First-principles data

Sr2PdSi in R3m by r2SCAN+rVV10 -> bulk modulus 26 GPa
NaB(OH)<sub>4</sub> (sodium tetrahydroxoborate) in P2<sub>1</sub>/c by r2SCAN+rVV10 shifted to the HSE06 gap -> onset of direct absorption at 1 per μm 7.54 eV, calculated onset above band gap 0.39 eV, onset of direct absorption at 10 per μm 8.23 eV, direct absorption at 589 nm 0.00 per μm, efficiency of an ideal solar cell 0.5 μm thick by direct absorption 0.0 %